First-principles data

Calculations on an O vacancy near the interface of amorphous HfO2 on amorphous SiO2 (0.8 Å into the amorphous SiO2 from interface 1) with HISS (remark: one site in one model; one charge is only metastable; the same calculation in HSE06 missed its lab check) yield a (0/-1) charge transition level above the VBM of amorphous HfO2 of 7.40 eV.